Computed values

HfPdCuIn (F-43m) by HSE03 => compression modulus 140 GPa
AuRb₂F (R3̄m, no. 166) by PBEsol => compression modulus 18 GPa
GaIn₃ (Pm3̄m, no. 221) by PBEsol => compression modulus 49 GPa
W₂Sr₃O₉ (R3̄m, no. 166) by PBEsol => compression modulus 122 GPa
CsKOsO4 (I-4) by MACE-MPA-0 (machine-learned potential) => compression modulus 18 GPa
ScBr2Cl (P1) by rVV10 => compression modulus 17 GPa
TiAgNaRb₂S₄ (C222, no. 21) by MACE-MPA-0+D3(BJ) (machine-learned potential) => compression modulus 23 GPa
NbTi₂N₃ (I4/mmm, no. 139) by r²SCAN => compression modulus 304 GPa
NbSi₃CGe₃ (R3m, no. 160) by PBEsol => compression modulus 100 GPa
HfRhCuSn (F-43m) by r²SCAN => compression modulus 168 GPa
HfW3 (P4/mmm) by HSE06 => compression modulus 253 GPa
Cd₂MgC₃N₆ (C2/m, no. 12) by PET-OMAD-S (machine-learned potential) => compression modulus 95 GPa
IrW₂Ta₂ (I4/mmm, no. 139) by PET-OMat-S (machine-learned potential) => compression modulus 259 GPa
AlZnCuIr (I4̄m2, no. 119) by PBEsol => compression modulus 187 GPa
YHfCu2 (P4/mmm) by PBEsol => compression modulus 100 GPa
Sc2ZrIn (Pmmm) by PET-OMat-S (machine-learned potential) => compression modulus 65 GPa
GaInPAs (Pmm2, no. 25) by r²SCAN => compression modulus 70 GPa
SrSiTeO₆ (P6̄c2, no. 188) by MACE-MPA-0 (machine-learned potential) => compression modulus 109 GPa
TiIn₂F₆ (C2/m, no. 12) by r²SCAN (remark: doubtful: it relaxed to a cell whose proportions differ from the given one's by over 8%) => compression modulus 12 GPa
Co₂NiGe₂ (P3m1, no. 156) by HSE03 => compression modulus 189 GPa
SnMg₄SiO₈ (F4̄3m, no. 216) by PET-OMAD-S (machine-learned potential) => compression modulus 158 GPa
ZnCaCN (P4/nmm, no. 129) by PBEsol => compression modulus 109 GPa
CaCu2In (Fm-3m) by PET-OMAD-S (machine-learned potential) => compression modulus 69 GPa
Rb₂TeBr₄I₂ (I4/m, no. 87) by PBEsol => compression modulus 11 GPa